Simulation summary

According to HSE, rhombohedral KNdTe₂ [R3̄m, no. 166] has a total magnetic moment per atom of 0.75 μB/atom. According to r²SCAN, tetragonal Ba₂O₆SnZr [P4/mmm, no. 123] (+3% strain applied along the [001] axis) has an energy difference ΔE with respect to the unstrained lattice of 9.417 meV/atom and a σ (uniaxial, tension positive) of 6.814 GPa. According to MACE-MPA-0 (machine-learned potential), rhombohedral AsGaInN [R3m, no. 160] (remark: without LO-TO splitting) has a highest phonon wavenumber at q = 0 (without LO–TO splitting) of 448 1/cm. According to B3LYP, trigonal Cs₄O₆TeW [P3, no. 143] has a calculated min. direct gap of 3.940 eV.